Simulation summary

Li$_3$Pt (space group Fm$\bar{3}$m, #225) | PBE | lowest optical-branch frequency at the BZ center (negative for an imaginary mode) 193.5 cm⁻¹